Computed values

Ta7Mo [Cmmm], -0.8% biaxial strain in the (010) plane; DFT (r2SCAN); first-shell Mo bond distance (max.): 2.785 Å; strain perpendicular to the (010) plane: 0.893 %
tin molybdenum sulfide (SnMoS4) [Cm], +1.5% isotropic strain within the (100) plane; rVV10; first-shell Mo bond distance (max.): 2.523 Å; strain perpendicular to the (100) plane: -0.887 %
ordered Mo0.5W0.5Ge2 [Cmmm], at 3 GPa; DFT (r2SCAN); first-shell Mo bond distance (max.): 2.748 Å; (V − V0)/V0: -1.569 %
Mo3S4SeTe [Cm], at 4 GPa; r2SCAN+D3(BJ); first-shell Mo bond distance (max.): 2.691 Å; (V − V0)/V0: -6.942 %
Ta-Mo compound TaMo5 [Cmmm], at 10 GPa; DFT (r2SCAN); first-shell Mo bond distance (max.): 2.729 Å; (V − V0)/V0: -3.485 %
B19 MoRh; DFT (r2SCAN); first-shell Mo bond distance (max.): 2.775 Å
Mn3Mo [Immm], -2.4% biaxial strain in the (001) plane; DFT (PBEsol); first-shell Mo bond distance (max.): 2.982 Å; strain perpendicular to the (001) plane: 2.509 %
Mo-Pt compound MoPt2 [Immm], -1% [100] uniaxial strain; DFT (r2SCAN); first-shell Mo bond distance (max.): 2.796 Å; mean transverse normal strain: 0.276 %
HfMoGe [Pnma], +1% biaxial strain in the (010) plane; DFT (r2SCAN); first-shell Mo bond distance (max.): 2.755 Å; strain perpendicular to the (010) plane: -1.103 %
SnMo2S5Se [Cm], -2% isotropic strain within the (001) plane; r2SCAN+rVV10; first-shell Mo bond distance (max.): 2.788 Å; strain perpendicular to the (001) plane: 1.350 %
ordered Mo0.75W0.25O3 [Cm], +2.4% isotropic strain within the (001) plane; DFT (r2SCAN); first-shell Mo bond distance (max.): 1.767 Å; strain perpendicular to the (001) plane: -3.617 %
magnesium molybdenum selenide (MgMoSe4) [C2/c], -1.5% isotropic strain within the (010) plane; r2SCAN+rVV10; first-shell Mo bond distance (max.): 2.801 Å; strain perpendicular to the (010) plane: 1.791 %